r2SCAN meta-GGA predicts that Fe5B2 (100) [Cmmm] (d_slab = 4.3 Å) has a magnetization M of 1.96 Bohr magnetons per atom.
r2SCAN meta-GGA gives InIr2U2 [P4/mbm] a magnetization M of 0.70 Bohr magnetons per atom.
DFT (PBEsol) predicts that the (110) surface of Fe5Si [P4/mmm] (7.9 Å film) has a magnetization M of 1.73 Bohr magnetons per atom.
DFT-LDA predicts that Ga4Ni4RuFe3Mn4 [P-43m] has a magnetization M of 0.99 Bohr magnetons per atom.
DFT (PBEsol) predicts that Hf2Cr2C3 (001) [C2/m] (d_slab = 14.5 Å) has a magnetization M of 0.15 Bohr magnetons per atom.
r2SCAN meta-GGA gives GdScO3 [P21/m] a magnetization M of 1.40 Bohr magnetons per atom.
r2SCAN meta-GGA predicts that SnVHf2S8 [P2/m] has a magnetization M of 0.08 Bohr magnetons per atom.
DFT (PBEsol) gives CuPt3Co2 (101) [P4/mmm] (d_slab = 7.8 Å) a magnetization M of 0.82 Bohr magnetons per atom.
DFT-LDA gives a nanosheet of RhMnCl6 [C2] (2 monolayers) a magnetization M of 0.50 Bohr magnetons per atom.
r2SCAN meta-GGA predicts that B19 AuTi (100) (d_slab = 18.4 Å) has a magnetization M of 0.65 Bohr magnetons per atom.
HSE06 hybrid DFT predicts that Ni2PdPtFe2 [P4/mmm] has a magnetization M of 1.53 Bohr magnetons per atom.
HISS gives CrTl2AgCl6 [C2/m] a magnetization M of 0.30 Bohr magnetons per atom.
r2SCAN meta-GGA gives PdPt4Co (110) [P4/mmm] (d_slab = 5.8 Å) a magnetization M of 0.56 Bohr magnetons per atom.
DFT (PBEsol) gives the (110) surface of CoNi2Cu [P4/mmm] (5.2 Å film) a magnetization M of 0.77 Bohr magnetons per atom.
HSE06 hybrid DFT predicts that Ni3Pt4Co2 (100) [C2/m] (d_slab = 12.2 Å) has a magnetization M of 1.00 Bohr magnetons per atom.
r2SCAN meta-GGA predicts that Al3Fe5 [Cmmm] (remark: doubtful: it relaxed to a cell whose proportions differ from the given one's by over 8%) has a magnetization M of 1.52 Bohr magnetons per atom.